DFT results

[r2SCAN+rVV10//rev-vdW-DF2] surface reaction CH3CH(CH3)OH* → CH3CH(CH2)OH* + H* on the (0001) face of ruthenium at an initial methylcyclopentadienyl (MeCp) coverage of 1.9 nm⁻², 1.59 nm² cell (remark: the same calculation in rev-vdW-DF2 missed its lab check on clean surfaces' barriers): intrinsic activation energy of the surface step, from the adsorbed reactant = 0.74 eV
[rev-vdW-DF2] N2H4* dissociating to NH2NH* + H* on Rh(111) at 2.5 Me-amd/nm², 1.57 nm² cell, Me-amd: N,N'-dimethylacetamidinate (remark: this method missed its lab check on clean surfaces' barriers): intrinsic activation energy of the surface step, from the adsorbed reactant = 0.78 eV, reverse barrier referenced to the products adsorbed separately = 1.18 eV
[RPBE//rev-vdW-DF2] the reaction (CH3)3CNH2* → CH3C(CH2)(CH3)NH2* + H* on Ir(111) precovered with 2.9 PF3 per nm², 1.03 nm² cell: intrinsic activation energy of the surface step, from the adsorbed reactant = 1.17 eV, coverage-induced shift of the transition-state energy from its clean-surface value, both relative to the gas phase = 0.37 eV